Compound, Space group, Case, Theory, Remark, "E_rel (reference: I-4 ordering, 100% unlike pairs) [meV per atom]"
tetragonal KGaGeO4, I-4, "I-4 ordering, 33% unlike pairs", LDA, doubtful: it includes the strain energy of another functional's geometry, 66.28
tetragonal BeNaAgSiSe4, I-4, "I-4 ordering, 33% unlike pairs", r²SCAN, -, 85.66
monoclinic K2InGaTe4, C2, -, r²SCAN, "doubtful: the cells may differ in a second way, such as a distortion that only some of them made, so their differences needn't come from the stated change", -4.792